DFT results

Formula  Symmetry  System  Theory  Remark  Result  experiment
In$_2$AlGaP$_3$As  Cm, monoclinic  -  HSEsol  -  computed electronic band gap 1.60 eV  -
TiMo$_3$N$_4$  P-6m2, hexagonal  $\mathrm{Vac_{Ti}}^{×}$ defect, under +1.5% of biaxial strain in the (0001) plane, 32-atom cell  PBE  -  mean outward relaxation of the nearest neighbours around the defect 0.087 Å; displacement d$_{max}$ of the most displaced host atom 0.194 Å  -
Bi$_2$SbTe$_3$  P3m1, trigonal  -  PBE+D3(BJ)  -  lattice parameter a 4.385 Å; length of lattice vector c 23.65 Å  -
WMoN2  P63/mmc  Sb substituting for W, 25% Sb  PBEsol  -  average bond length at the dopant site (6 nearest neighbors) 2.662 Å; relative change in mean atomic volume 7.601 %  -
gamma titanium aluminide  -  -  PBE  -  lattice parameter a 2.826 Å; length of lattice vector c 4.065 Å  TiAl (tetragonal P4/mmm): a = 2.826, c = 4.074 Å (phase in multiphase Dy-doped Ti-Al alloy, XRD Rietveld refinement)
ZrO$_2$ (zirconia)  Ccce, orthorhombic  $\mathrm{F_{O}}$ defect, under -3.6% of biaxial strain in the (110) plane, 1 in 16  LDA  doubtful  total spin magnetic moment of the cell 0.000 μB; maximum site-projected spin moment 0.000 μB  -
YInO$_3$ (yttrium indium oxide)  R32, rhombohedral  -  PBEsol  -  compression modulus 157 GPa  -
rock salt yttrium antimonide  -  $\mathrm{Ti_{Y}}$ defect, 1 in 16  PBEsol  -  N(E) within ~0.4 eV of E$_F$ 0.247 states/eV per atom  -